Q: What does r2SCAN meta-GGA give for La3YO6 [Ia-3, no. 206]?
A: The electrons' distance to the next band at their edge is 0.82 eV, the holes' least distance to the next band, among the states near their edge is 0.12 eV, the hole mass in the lightest direction is 1.95 mₑ, the hole mass in the heaviest direction is 1.95 mₑ, the distance from the holes' edge to the other spin's is 0.00 eV and the holes' distance to the next band at their edge is 0.23 eV.

Task: estimate the r2SCAN meta-GGA result for calcite-type gallium orthoborate.
Answer: electrons' distance to the next band at their edge 2.26 eV, holes' least distance to the next band, among the states near their edge 0.00 eV, hole mass in the lightest direction 2.09 mₑ, hole mass in the heaviest direction 3.39 mₑ, distance from the holes' edge to the other spin's 0.00 eV and holes' distance to the next band at their edge 0.00 eV

Q: What does r2SCAN meta-GGA give for Ga2SiSe [I-42d, no. 122]?
A: The electrons' distance to the next band at their edge is 0.03 eV, the holes' least distance to the next band, among the states near their edge is 0.00 eV, the hole mass in the lightest direction is 0.45 mₑ, the hole mass in the heaviest direction is 0.55 mₑ, the distance from the holes' edge to the other spin's is 0.00 eV and the holes' distance to the next band at their edge is 0.00 eV.

Q: What does r²SCAN+rVV10 give for Sr2Cu2CoO2S2 [I4/mmm, no. 139]?
A: The electrons' distance to the next band at their edge is 0.13 eV, the holes' least distance to the next band, among the states near their edge is 0.00 eV, the hole mass in the lightest direction is 1.56 mₑ, the distance from the holes' edge to the other spin's is 0.00 eV and the holes' distance to the next band at their edge is 0.24 eV.

Q: What does r2SCAN meta-GGA give for Ba2Lu2O5 [Pbam]?
A: The electrons' distance to the next band at their edge is 0.38 eV, the holes' least distance to the next band, among the states near their edge is 0.00 eV, the hole mass in the lightest direction is 5.34 mₑ, the hole mass in the heaviest direction is 7.94 mₑ, the distance from the holes' edge to the other spin's is 0.00 eV and the holes' distance to the next band at their edge is 0.11 eV.

Q: What does r2SCAN meta-GGA give for ordered AgGa0.5Al0.5O2 [P-3m1, no. 164]?
A: The electrons' distance to the next band at their edge is 2.04 eV, the holes' least distance to the next band, among the states near their edge is 0.00 eV, the hole mass in the lightest direction is 1.82 mₑ, the hole mass in the heaviest direction is 3.20 mₑ, the distance from the holes' edge to the other spin's is 0.00 eV and the holes' distance to the next band at their edge is 0.39 eV.

Q: What does r²SCAN+rVV10 give for Te2O5 (tellurium pentoxide) [P2_1, no. 4]?
A: The electrons' distance to the next band at their edge is 2.18 eV, the holes' least distance to the next band, among the states near their edge is 0.20 eV, the hole mass in the lightest direction is 2.15 mₑ, the hole mass in the heaviest direction is 6.61 mₑ, the distance from the holes' edge to the other spin's is 0.00 eV and the holes' distance to the next band at their edge is 0.53 eV.

Q: What does r2SCAN meta-GGA give for Mg2ZnO3 [I4/mmm, no. 139]?
A: The electrons' distance to the next band at their edge is 4.70 eV, the holes' least distance to the next band, among the states near their edge is 0.46 eV, the hole mass in the lightest direction is 0.59 mₑ, the distance from the holes' edge to the other spin's is 0.00 eV and the holes' distance to the next band at their edge is 0.65 eV.